Computed values

PBE gives Ce2GeIr6 (R-3m, rhombohedral) a magnetic moment per atom of 0.00 μB per atom.